Calculated properties

Compound	Symmetry	System	Theory	Result
Ruddlesden-Popper Ba2SnO4	-	(001)-plane biaxial strain: +3%, cell clamped out of plane	rigid-ion Morse (force field)	strain-induced change in total energy 20.45 meV/atom; average in-plane stress (tensile positive) 6.117 GPa
c-In2O3	-	-3% (001) biaxial strain	PET-OMAD-S (machine-learned potential)	strain-induced change in total energy 17.93 meV/atom; average in-plane stress (tensile positive) -7.511 GPa
ScInN2	P4/mmm	+3.6% uniaxial strain along [110]	r²SCAN	strain-induced change in total energy 11.25 meV/atom; σ_uniaxial (tensile > 0) 7.873 GPa
WMo3Se2Te6	P3m1, trigonal	+1.2% (0001) biaxial strain	r2SCAN+rVV10	strain-induced change in total energy 3.672 meV/atom; average in-plane stress (tensile positive) 1.975 GPa